Formula & Symmetry & Case & Method & Remark & Common logarithm of the equilibrium Cl-to-host atom ratio in solid solution at 100 °C & Common logarithm of the equilibrium Cl-to-host atom ratio in solid solution at 400 °C & Common logarithm of the equilibrium Cl-to-host atom ratio in solid solution at 800 °C \\
\hline
Pd2Si & P-62m & interstitial Cl, under 1 bar each of HCl and H2, if no compound forms & RPBE on rescaled r2SCAN geometries & not checked against measurements & -50.0 & -30.0 & -20.7 \\
trigonal Nb$_2$N & P$\bar{3}$1m, no. 162 & interstitial Cl ($\mathrm{Cl_{i}}$), Cl on the N site with the host atom pushed off it, p(Cl$_2$) = 1 bar, assuming no compound formation & r2SCAN+rVV10 on rescaled r2SCAN geometries & not checked against measurements; the lowest interstitial has a host atom off its site, which may take a high barrier to reach; in the undisturbed crystal it would dissolve less, bind to vacancies more strongly and perhaps move faster & -52.7 & -31.4 & -21.4 \\